DFT results

r2SCAN+rVV10 run on amorphous AlF3 (a-AlF3), reaction AlCl2* + F* + SiCl4(g) → AlCl3* + SiFCl3(g) at a top Al atom (originally bonded to 5 F), 1.39 nm² supercell (remark: not checked against measurements; a state may be metastable; one site of one small amorphous model) finished: reaction energy ΔE for taking up the ligand = 0.37 eV
HSE06 on r2SCAN geometries run on indium gallium oxide (amorphous, 3 In per 1 Ga), In atom (with a share of the trapped electrons; neighbours O at 2.15, 2.21, 2.32, 2.44 and 2.62 Å; nearest metal Ga at 2.66 Å; 1.79 Å from the defect) at an O vacancy (charge 0; the missing O was bonded to 3 In and 1 Ga; nearest metals Ga at 1.5 Å, In at 1.8 Å, In at 2.4 Å, In at 3.3 Å and Ga at 3.3 Å) (remark: such values missed their lab check, which had only other elements; a learned potential made the glass; the sign means little, as η is near 1) finished: nuclear quadrupole interaction constant C_Q(¹¹⁵In) = -264 MHz, ηQ = 0.97